First-principles data

Task: estimate the PBEsol+D3(BJ) result for Sn2TeSeO10 (C2).
Answer: average electron effective mass 0.44 mₑ

Q: What does rev-vdW-DF2 give for Sn6Se11S (Cm) (remark: doubtful)?
A: The average electron effective mass is 0.29 mₑ.

Q: What does r2SCAN+SOC give for CsAsF4 (C2)?
A: The average electron effective mass is 1.35 mₑ.

Task: estimate the r2SCAN+rVV10 result for Pd3Zn2O8 (palladium zinc oxide) (C2/m) (remark: doubtful).
Answer: average electron effective mass 1.09 mₑ